DFT results

When the reaction ZrBr3* + F* + HBr(g) → ZrBr4* + HF(g) at a top Zr atom (originally bonded to 6 F; already out on the surface, 6.4 Å from its lattice site) on F-covered monoclinic ZrO2(-111), 18.0 F atoms/nm² (with surface reconstruction, 1.33 nm² surface cell) is calculated with r²SCAN+rVV10 (remark: not checked against measurements; a state may be metastable; the surface has many rebuilt forms, and lower ones may exist; the surface is metastable, as it has a lower form), the reaction energy for uptake of the ligand is 0.50 eV.